Computed values

When CuSnSb2 in I-42d (P = 3 GPa) is calculated with BEEF-vdW, the mean atomic volume is 29.5 A^3/atom.
When Cs2Zn2SbP in Pmmn is calculated with DFT (r2SCAN), the relative energy taking the P-6m2 atomic ordering with 0% unlike-species pairs as zero is -41.80 meV atom⁻¹.
When CoAu2CuSn4 in P3m1 is calculated with DFT (r2SCAN), the mean atomic volume is 20.0 A^3/atom.
When TaPtSe2Te2 in P-3m1 is calculated with r2SCAN+rVV10, the mean atomic volume is 24.5 A^3/atom.
When GaTaO4 in C2/m is calculated with B1WC, the calculated lowest direct bandgap is 5.880 eV.
We ran DFT (r2SCAN) on Pd8AuGe2 in C2/m ((001) in-plane biaxial strain of -1.5%) and found that its mean density of states in a window of roughly ±0.4 eV centred on E_F is 0.420 states/eV per atom, its E_strained − E_unstrained is 4.013 meV atom⁻¹ and its mean biaxial stress (tension positive) is -2.717 GPa.
We ran DFT (r2SCAN) on Ni8AgAl3 in P-6m2 (remark: doubtful: it includes the strain energy of another functional's geometry) and found that its ΔH_f is -0.22 eV per atom.
When stannite Cu2HgSiTe4 in I-42m is calculated with GW (G0W0@r2SCAN), the calculated band-gap energy is 0.66 eV.
We ran DFT (r2SCAN) on MnFeAu4Pd3 in P-1 (P-1 ordering, 67% unlike pairs) and found that its mean density of states in a window of roughly ±0.4 eV centred on E_F is 0.471 states/eV per atom, its spin polarization near E_F is -38.44 %, its max. atomic spin moment m_s is 4.317 Bohr magnetons and its energy difference ΔE with respect to the Cm ordered configuration is -0.665 meV atom⁻¹.
When AsS in P6_3mc is calculated with HSE06+D3(BJ) (remark: doubtful: it includes the strain energy of another functional's geometry), the ΔH_f is 0.52 eV per atom. In the lab, AsS (realgar (β)) shows a formation enthalpy of -0.16 eV/atom (298 K).
We ran G0W0+BSE on C6H16O14 in P-1 and found that its ground-state direct-exciton binding energy is 1.197 eV and its refractive index at 589 nm including excitonic effects is 1.602.
When Hf4NbGa3 in I4/mmm is calculated with PBEsol+DMFT, the largest paramagnetic-state d-shell local moment at long times is 0.018 Bohr magnetons, the largest instantaneous d-electron local moment is 1.640 Bohr magnetons and the mass enhancement factor is 1.008.
When MgCdSeTe in R3m (-2% biaxial strain in the (10-10) plane) is calculated with DFT (PBEsol), the calculated lowest direct bandgap is 0.920 eV.
When Mg2Sn2SbPAs2 in P1 is calculated with hybrid DFT (HSE06), the ΔH_f is -0.33 eV per atom.
When Mg2Ni10As3P in C2 (-1.5% biaxial strain in the (010) plane) is calculated with hybrid DFT (HSE06), the mean density of states in a window of roughly ±0.4 eV centred on E_F is 0.384 states/eV per atom, the E_strained − E_unstrained is 3.475 meV atom⁻¹ and the mean biaxial stress (tension positive) is -2.710 GPa.
When MgZn3Se4 in P-4m2 is calculated with SCAN+rVV10, the hole eff. mass (directional harmonic avg.) is 0.343 m_e.
When AgPt2CoAl4 in Cmmm is calculated with WC, the mean density of states in a window of roughly ±0.2 eV centred on E_F is 0.367 states/eV per atom.
We ran DFT (r2SCAN) on Yb4SiSe3 in Pmmm and found that its mean atomic volume is 24.7 A^3/atom.
When Ta3PbC in Cmcm is calculated with DFT (PBEsol), the θ_D from elastic constants is 265.0 K.
We ran hybrid DFT (HSE06) on Pb3MgSe4 in R-3m (-0.75% [1-100] uniaxial strain) and found that its calculated band-gap energy is 0.68 eV.
When CdLaAu2Zn2 in P-3m1 is calculated with HISS, the mean atomic volume is 20.9 A^3/atom.
We ran DFT (r2SCAN) on Pb2CrWO6 in Fm-3m (+1.6% [110] uniaxial strain) and found that its mean density of states in a window of roughly ±0.2 eV centred on E_F is 0.219 states/eV per atom, its spin polarization near E_F is -99.90 %, its max. atomic spin moment m_s is 2.584 Bohr magnetons, its E_strained − E_unstrained is 1.744 meV atom⁻¹ and its uniaxial stress (tension positive) is 3.059 GPa.
We ran hybrid DFT (HSE06) on GeIn2Te4 in I-4 and found that its mean atomic volume is 37.6 A^3/atom.
When V3Mn2ReCo3Pt3 in P-1 ((100) in-plane biaxial strain of -0.75%) is calculated with DFT (PBEsol) (remark: doubtful), the lattice parameter a is 5.161 Å, the b-axis length is 5.185 Å, the unit-cell edge length c is 6.325 Å, the ρ_calc is 13.59 g cm⁻³, the average nearest-neighbor distance is 2.557 Å and the shortest Co–neighbor distance in the first coordination shell is 2.546 Å.